a-Al₂O₃ (7.2 F/nm²), surface Al atom (bonded to F and 4 O, and to N of the adsorbate; 1.7 Å below the adsorbate-free surface's top heavy atom) beside intact adsorbed SiMe2(NMe2)2, coverage 0.90 per nm² / r2SCAN ΔSCF on r2SCAN+rVV10 geometries (remark: its lab check passed, but had no case like this; one small patch, and a learned potential made the glass; the surface is metastable, as it has a lower form) / Al 2p3/2 CLS relative to the substrate component: 0.59 eV / Al 2p3/2 BE shift from the substrate line (initial-state part only): 0.67 eV / final-state contribution to the Al 2p3/2 core-level shift relative to the substrate peak: -0.08 eV